Q: What does ωB97X-D3(BJ) give for gaseous SeH(NiPr2)⁻ (doublet, in loosely held pieces, anion of: (diisopropylamido)hydridoselenium)?
A: The net Hirshfeld charge on the Se atom is -0.75 e and the net Hirshfeld spin population at the Se site is 0.00.